compound & symmetry & case & method & remark & result \\
\hline
alpha-As2Te3 & C2/m & Be on As's site, on the 4i site with 6 Te neighbours at a mean 2.87 Å & HSE & this charge state isn't settled & d_min(Be–Te), q = -1 2.41 Å; Δr(Be) from the lattice site, q = -1 0.80 Å \\
2H-molybdenum(IV) telluride & - & Be substitutional on Mo & r2SCAN+rVV10 & this charge state isn't settled & d_min(Be–Te), q = +2 2.49 Å; Δr(Be) from the lattice site, q = +2 1.39 Å; d_min(Be–Te), q = +1 2.50 Å; Δr(Be) from the lattice site, q = +1 1.35 Å; d_min(Be–Te), q = 0 2.55 Å; Δr(Be) from the lattice site, q = 0 1.23 Å \\